gaseous CrOCl2, name: dichlorooxochromium
functional: binary-encounter-Bethe (BEB) theory on G0W0 levels//ωB97X-D3(BJ)
remark: not checked against measurements
total electron-impact ionization cross section at 12 eV: 0.0481 Å²
total electron-impact ionization cross section at 15 eV: 1.23 Å²
total electron-impact ionization cross section at 20 eV: 3.84 Å²
total electron-impact ionization cross section at 30 eV: 7.33 Å²
total electron-impact ionization cross section at 50 eV: 10.3 Å²
total electron-impact ionization cross section at 70 eV: 11.1 Å²

Si in Fd-3m, iridium replacing silicon at the Frank partial dislocation bordering an inserted extra plane, Burgers vector 1/3⟨111⟩, line along ⟨110⟩, fault plane (111), core structure: 5/7 ring, with every atom fourfold, one defect per 15.4 Å of line
functional: r2SCAN
distance from Ir to its nearest atom (at the core, charge -1): 2.34 Å
Löwdin charge of Ir (at the core, charge -1): 0.22 e
distance of its best site from the core's centre (charge -1): 0.6 Å
excess Voronoi volume of its best site in the clean core (charge -1): -2.9 %

a-Ga-Zn-O (cation ratio Ga:Zn = 1:2), O atom (bonded to 2 Ga and 1 Zn; 2.75 Å from the defect) at an O vacancy holding two H (charge 0; as two H on metals; the missing O was bonded to 4 Zn; nearest metals Zn at 1.6 Å, Zn at 1.8 Å, Zn at 2.3 Å, Zn at 2.6 Å and Zn at 3.4 Å)
functional: LAK on r2SCAN geometries
remark: such values missed their lab check; a learned potential made the glass; the sign means little, as η is near 1
quadrupole coupling C_Q of ¹⁷O: 4.77 MHz

Al2SiO5 on (0001) GaN, Ga atom (bonded to 3 N at 1.87 to 1.89 Å and 1 H at 1.95 Å; bonded to the added H; 3.4 Å into the GaN from the interface at the N face (000-1) of GaN) at interstitial H (charge +1; 5.4 Å into the GaN from the interface at the N face (000-1) of GaN) in a stack
functional: PBEsol ΔSCF on HSE06 geometries
remark: atoms' shifts narrowly missed their lab check; one small model of the interface
core-level Ga 2p binding-energy shift (relative to the same atom without the defect): 1.15 eV
initial-state part of the Ga 2p shift (relative to the same atom without the defect): 1.27 eV
final-state (screening) part of the Ga 2p shift (relative to the same atom without the defect): -0.12 eV

P substituting for Si at the coincidence interface of tetragonal MoSi2(110) with TiN(001), one solute atom per 1.06 nm², matched at 6:12 surface cells, rotated by 1.7°, TiN strained by 2.7% and -3.8%
functional: r2SCAN
remark: not checked against measurements; an idealized interface, with no sites tried inside the TiN
free-surface segregation energy from a substitutional site in bulk MoSi2 (negative if bound) (solute on the TiN fracture surface): 0.84 eV

alpha-quartz GeO2, F_O-Vac_Ge associate, charge 0, spin 1/2, about C1 symmetry, nucleus: O with 1 O at 1.45 Å and 1 Ge at 1.81 Å, part of the defect, 2.86 Å from the atom with the most spin
functional: PBEsol on HSE06 geometries
isotropic ¹⁷O hyperfine coupling a: -14.6 MHz
axial ¹⁷O hyperfine coupling b (A∥ = a + 2b): -17.1 MHz
quadrupole coupling eQVzz/h of ¹⁷O: -16.6 MHz
net spin on the atom (in its Voronoi cell): 0.101 electrons

amorphous indium gallium zinc oxide with an atomic ratio of In:Ga:Zn = 2:1:3, O atom (neighbours Zn at 1.95 Å (which has 4 O), In at 2.12 Å (6 O), In at 2.22 Å (6 O), Zn at 2.26 Å (6 O)), sample 3, generated by quenching, no defect introduced, smeared by 1 eV, energy axis anchored to the peak position measured for ZnO
functional: r2SCAN with a full core hole
remark: not checked against measurements; a learned potential made the glass
peak cross-section of the O K-edge absorption (1st of 3 peaks): 0.99 Mb
peak cross-section of the O K-edge absorption (2nd of 3 peaks): 0.74 Mb
peak cross-section of the O K-edge absorption (3rd of 3 peaks): 0.35 Mb

reaction Ru(hfac)2(CO)2* → Ru(hfac)(CO)2* + hfac* on Ru(0001) precovered with 23.9 B per nm², 1.59 nm² cell, hfac: hexafluoroacetylacetonate
functional: optB88-vdW//rev-vdW-DF2
remark: the same calculation in rev-vdW-DF2 missed its lab check on clean surfaces' barriers; the surface itself rearranges; the search may have missed a lower arrangement of the layer; only an estimate, as no saddle converged
activation barrier from the adsorbed reactant: 0.99 eV
energy of the transition state relative to the gas-phase reactant: -0.39 eV

SiH3SiH2SiH2 adsorbed on Si-terminated tetragonal MoSi2(112) precovered with 4.0 N(CH3)2 per nm², periodic surface cell of 1.24 square nanometres
functional: optB88-vdW//rev-vdW-DF2
remark: the same calculation in rev-vdW-DF2 missed its lab check on clean surfaces
formation energy (against SiH4(g) and H2(g)): -0.48 eV
change in adsorption energy from the clean surface (positive if weaker): 0.58 eV

the reaction Co(CO)4* → Co(CO)3* + CO* on Al/Co-terminated CoAl(110) precovered with 2.2 CH3CH(CH2)CH3 per nm², 0.91 nm² cell
functional: harmonic transition-state theory on optB88-vdW//rev-vdW-DF2
remark: the same calculation in rev-vdW-DF2 missed its lab check on clean surfaces' barriers; may be too fast, as any rise to the separated fragments isn't counted
log10 of the reaction probability per collision from the gas (300 °C, if the layer doesn't block it): 0.0

amorphous ZrO2 film on amorphous Al2O3, Zr atom (bonded to 4 O at 1.94 to 2.01 Å; 2.4 Å from the defect's centre; 1.1 Å into the amorphous ZrO2 from the interface) at an O vacancy (charge +2; 1.1 Å into the amorphous Al2O3 from the interface) in a stack
functional: r2SCAN ΔSCF on HSE06 geometries
remark: atoms' shifts narrowly missed their lab check; one small model of the interface
core-level Zr 3d binding-energy shift (relative to the mean line inside the amorphous ZrO2 without the defect): 0.46 eV

gas-phase protolysis Co(acac)2 + (CH3)2NNH2 → Co(CH3N(CH3)NH)(acac) + Hacac, Hacac: acetylacetone (enol), acac: acetylacetonate
functional: ωB97X-D3(BJ)
Co-O distance (reacting bond in the first reactant): 1.95 Å
Co-O Mayer bond order (reacting bond in the first reactant): 0.97
Hirshfeld charge on the Co in the first reactant: 0.43 e
H-N distance (reacting bond in the second reactant): 1.01 Å
H-N Mayer bond order (reacting bond in the second reactant): 0.99

clean rutile TiO2(110) surface, reaction Ti* + iPrOH(g) → Ti(OiPr)* + H* (on O) at a top Ti atom (originally bonded to 5 O), in-plane supercell area: 1.15 nm2
functional: r2SCAN+rVV10
remark: not checked against measurements; sensitive to the slab's thickness
reaction energy of the ligand's uptake: -1.67 eV

hydroxyl-covered MgO(111) with a starting bridging OH coverage of 13.1 nm⁻², after HCl adsorption to 4.4 nm⁻², in-plane supercell area: 0.92 nm2
functional: r2SCAN+rVV10
remark: a rebuilt layer, which a real surface needn't reach; from a provisional projection
mean ICOHP of the intact back bonds to O before the modification (surface Mg bonded to 1 Cl of the added atoms): -1.42 eV
mean ICOHP of the intact back bonds to O after the modification (surface Mg bonded to 1 Cl of the added atoms): -1.43 eV

amorphous SnO2, one Ar atom, at one cell's bottleneck, in a ring of 5 Sn and 5 O atoms, centred 1.46 Å from the nearest atom of the undisturbed glass, closest contact Ar to O 2.46 Å
functional: r2SCAN+rVV10
remark: a learned potential made the glass; bonds of the glass change
length of the hop over the barrier: 3.1 Å
largest net move of an atom of the glass in the hop over the barrier: 1.2 Å
barrier of that single hop from its shallower side (at coarser settings): 0.52 eV
barrier of that single hop from its deeper side (at coarser settings): 1.77 eV

RuTi in Pm-3m, point defect Ge_Ti
functional: r2SCAN
remark: not checked against measurements
solution energy (against bulk Ge and bulk Ti): 0.51 eV

S/Ge(100), coverage 3.1 S nm⁻², adsorbed on the clean p(2×2) buckled-dimer reconstruction, removal of one surface atom as GeS(g), in-plane supercell area: 1.28 nm2
functional: rev-vdW-DF2//r2SCAN+rVV10
remark: not checked against measurements; a rebuilt layer, which a real surface needn't reach; an upper bound
removal energy (at the easiest site found, with any ligands taken from the surface): 2.30 eV

(-111)-oriented monoclinic HfO2 after surface hydroxylation (2.3 × 10¹⁴ terminal and 2.3 × 10¹⁴ bridging OH groups/cm²), N atom (in C4H12GaN2; bonded to 2 C and Ga, and to Hf of the surface; one of 2 alike) of the adsorbed product of the step O-H* + Ga(NMe2)3 → O-Ga(NMe2)2* + HNMe2, surface coverage 0.76 nm⁻²
functional: HSE06 ΔSCF on r2SCAN+rVV10 geometries
remark: not checked against measurements; the product may have lower forms
core-level N 1s binding-energy shift (relative to N bonded to 2 C and Ga in gaseous Ga(NMe2)3): 0.11 eV

OH-terminated SiO2(101) (α-cristobalite, single silanols, 4.9 OH nm⁻²), etch step (*O)3Si(CH3) + HF(g) + H2O(g) → (*O)3SiF + CH4(g) + H2O(g) (HF replacing CH3, with H2O as the proton's relay), lateral cell size: 1.63 nm²
functional: r2SCAN+rVV10
remark: other bonds change too
highest occupied level of the slab (after the step, with any gaseous product gone, relative to vacuum): -8.18 eV
lowest unoccupied level of the slab (after the step, with any gaseous product gone, relative to vacuum): -1.57 eV
change in the cell's outward dipole (after the step, with any gaseous product gone, from the surface before the step): -0.23 e Å

Y on W's site in amorphous W50Si20N30, mean over sites
functional: PBEsol on r2SCAN geometries
remark: not checked against measurements; a learned potential made the glass; some hops end in hardly any well; some hops differ from the host atom's; only 2 sites gave a value; sites were chosen for an easy hop of the host's atom
activation energy of the vacancy hop relative to W's own (barrier difference less binding): -0.75 eV

dissociation of [Ru(CH2N5)(H2O)5]⁺ into [Ru(CH2N5)(OH)(H2O)4] and H⁺ in aqueous solution, ligand, in any protonation state: 5-aminotetrazolate
functional: r2SCAN-D4/SMD//B3LYP-D4 with 12 explicit outer waters
remark: the same calculation in ωB97M-V/SMD missed its lab check; the method's mean absolute error on like measurements is 2.6 log units
pKa at 25 °C: 5.0

the gas-phase abstraction Cu(iPr-amd) + O → Cu(CH3CH(CH2)NC(CH3)NCH(CH3)CH3) + OH, iPr-amd: N,N'-diisopropylacetamidinate
functional: ωB97X-D3(BJ)
activation entropy at 298 K and 1 bar (from separated reactants, triplet path): -143.5 J/(mol K)
zero-point contribution to the activation enthalpy (from separated reactants, triplet path): -9.4 kJ/mol

a-Ga-Zn-O (cation ratio Ga:Zn = 1:1), Zn atom (bonded to 3 O and 1 H; to 3 O without the defect; 1.69 Å from the defect) at an O vacancy holding two H (charge +2; as one H on metal and a hydroxyl; the missing O was bonded to 2 Ga and 1 Zn; nearest metals Zn at 1.7 Å, Ga at 1.8 Å, Ga at 3.0 Å, Ga at 3.1 Å and Ga at 3.6 Å)
functional: LAK on r2SCAN geometries
remark: such values missed their lab check; a learned potential made the glass; includes a lasting rearrangement of the glass
quadrupole coupling C_Q of ⁶⁷Zn: -31.0 MHz

w-AlN, point defect Sb_N, total magnetic moment 2 μB for q = +2 and 1 μB for q = +1
functional: HSE06
remark: the spin is unsure; from an extrapolated curve; such barriers missed their lab check, and real ones can be far lower
classical capture barrier from the configuration-coordinate curves (hole capture at charge +1): 0.25 eV

rhombohedral LaAlO3 in R-3c, interstitial H next to interstitial H, charge 0, Ci symmetry, local vibrational mode: the highest of 5, mainly a stretch of H-H
functional: HSE06 at r2SCAN's lattice
harmonic wavenumber: 4027 cm-1

amorphous Ga-Zn oxide (Ga:Zn = 2:1), H atom (neighbours Ga at 1.57 Å (which has 3 O), Ga at 1.91 Å (4 O), Zn at 2.24 Å (3 O); nearest O at 2.47 and 2.57 Å; H at 2.18 Å) at an O vacancy holding two H (charge 0; as two H on metals; the missing O was bonded to 2 Ga and 1 Zn; nearest metals Ga at 1.7 Å, Zn at 1.8 Å, Ga at 2.1 Å, Ga at 3.0 Å and Ga at 3.3 Å)
functional: LAK on r2SCAN geometries
remark: such values missed their lab check, which had only other elements; a learned potential made the glass
quadrupole coupling C_Q of ²H: 0.092 MHz
field-gradient asymmetry η: 0.04

gaseous VO(OiPr), name: isopropoxooxovanadium
functional: binary-encounter-Bethe (BEB) theory on G0W0 levels//ωB97X-D3(BJ)
remark: not checked against measurements
electron-impact ionization rate coefficient (Maxwellian electrons, kT = 2 eV): 4.2e-16 m³/s
electron-impact ionization rate coefficient (Maxwellian electrons, kT = 3 eV): 3.3e-15 m³/s
electron-impact ionization rate coefficient (Maxwellian electrons, kT = 5 eV): 2.1e-14 m³/s
electron-impact ionization rate coefficient (Maxwellian electrons, kT = 10 eV): 1.1e-13 m³/s

a-In-Ga-O (cation ratio In:Ga = 1:2), O atom (bonded to 2 In and 1 Ga; 3.08 Å from the defect) at an O vacancy with one H 3.6 Å away (charge -1; as H on metal; the missing O was bonded to 1 In and 2 Ga; the metals nearest to the vacant site are In at 1.5 Å, Ga at 1.7 Å, In at 2.5 Å, Ga at 3.0 Å and Ga at 3.3 Å)
functional: HSE06 on r2SCAN geometries
remark: such values missed their lab check; a learned potential made the glass; metals trap two of the electrons, and in HSE06 such forms are almost never as stable as charge +1
quadrupole coupling C_Q of ¹⁷O: 5.96 MHz

attack of aqueous F⁻, accompanied by NH4⁺, on SiO2 (modeled by the Si(OSiH3)2(OH)-OH cluster) with rupture of the Si–O bond, 3 additional explicit water molecules, 1 M preassociated etchant, alternative associative pathway, not the lowest path found
functional: ωB97M-V/SMD//B3LYP-D4
remark: this method missed its lab check
Gibbs energy barrier at 25 °C (largest rise from the reactants or any minimum reached first): 63.4 kJ/mol

Pb-doped 4H-SiC (P6₃mc, 1.3×10²¹ cm⁻³, 2.78% of C sites substituted), uncharged dopants in a regular array, each on a hexagonal site next to 4 silicon atoms, r2SCAN lattice as before doping, 3m symmetry at the dopant, SOC ignored
functional: LAK on r2SCAN geometries
remark: not checked against measurements; another form is close in energy, and other methods may prefer it
shift on doping of the lowest level into which the conduction band edge splits: -0.157 eV
spectral weight of the lowest level into which the conduction band edge splits: 69 %
shift on doping of the second-lowest level into which the conduction band edge splits: 0.053 eV
spectral weight of the second-lowest level into which the conduction band edge splits: 19 %

a-In-Zn-O (cation ratio In:Zn = 1:2), O atom (bonded to 2 In and 2 Zn; 3.34 Å from the defect) at an O vacancy (charge 0; the missing O was bonded to 2 In and 1 Zn; nearest metals Zn at 1.6 Å, In at 1.7 Å, In at 1.8 Å, In at 3.3 Å and Zn at 3.6 Å)
functional: r2SCAN
remark: such values missed their lab check; a learned potential made the glass
quadrupole coupling C_Q of ¹⁷O: 1.66 MHz
field-gradient asymmetry η: 0.89

TiSi2 in Fddd, randomly placed Sb atoms on Si sites, 11.9 per 100 lattice sites, or 18% of the Si sites, atoms at rest, averaged over directions
functional: r2SCAN + Kubo-Greenwood on PBEsol geometries
remark: the extrapolation to zero broadening is over 20% unsure
residual resistivity: 17.0 μΩ cm
residual resistivity per defect concentration: 1.4 μΩ cm per % of sites